Q: What does r2SCAN give for the (0001) surface of Pd3Tl2S2 (space group R-3m)?
A: The adsorption energy of O by r2SCAN is 1.75 eV, the adsorption energy of CO by r2SCAN is -0.58 eV and the adsorption energy of O less that of CO by r2SCAN is 2.328 eV.

Task: estimate the r2SCAN result for Sc2Rh6B (space group Fm-3m).
Answer: magnetic moment 0.00 μB per atom

Task: estimate the r2SCAN+rVV10 result for Y4BS3 (space group Cmmm).
Answer: volume 20.8 Å³ per atom

Q: What does r2SCAN give for Y3MgZn4 (space group R-3m)?
A: The magnetic moment is 0.00 μB per atom.

Task: estimate the r2SCAN result for CaLaAl3O7 (space group P21).
Answer: density 3.94 g/cm³, energy above competing phases 11 meV/atom and cohesive energy 6.49 eV/atom

Task: estimate the r2SCAN+D4 result for PrUTe6 (space group Amm2).
Answer: formation energy -1.01 eV per atom

Task: estimate the HSE06 result for AgCdInS3 (space group C222).
Answer: calculated band gap 1.51 eV

Q: What does r2SCAN give for Ti4CoN2 (space group Cmcm)?
A: The shear modulus is 138 GPa and the Young's modulus is 342 GPa.

Q: What does r2SCAN+rVV10 give for Ca3Cu3Ga8 (space group Immm)?
A: The bulk modulus is 75 GPa.

Q: What does r2SCAN give for AgPtO2 (space group P2/m)?
A: The volume is 13.5 Å³ per atom.

Task: estimate the PBEsol result for Sc3Mg4Al (space group Immm).
Answer: magnetic moment 0.00 μB per atom

Q: What does r2SCAN+rVV10 give for LiVP4O12·6H2O (space group P-1)?
A: The density is 2.13 g/cm³, the energy above competing phases is 53 meV/atom and the cohesive energy is 4.52 eV/atom.

Q: What does G₀W₀@r2SCAN give for In2SnO5 (space group Cmcm)?
A: The calculated excess of the least direct gap over the band gap by G0W0, before the exciton is 0.13 eV.

Q: What does r2SCAN+rVV10 give for calcium tellurite (space group P21)?
A: The density is 4.33 g/cm³, the energy above competing phases is 21 meV/atom and the cohesive energy is 4.82 eV/atom.

Q: What does r2SCAN+rVV10 give for W5Se2 (space group I4/mmm)?
A: The magnetic moment is 0.00 μB per atom.

Q: What does r2SCAN+rVV10 give for Cs3ZnBr5 (space group I4/mcm)?
A: The formation energy is -1.77 eV per atom.